DFT results

Formula	Functional	Remark	Formation energy when neutral (from graphite, H2 gas and α-S) [eV]
CH2 substituting for S in freestanding monolayer 2H-MoS2	r²SCAN+rVV10	not checked against measurements	2.17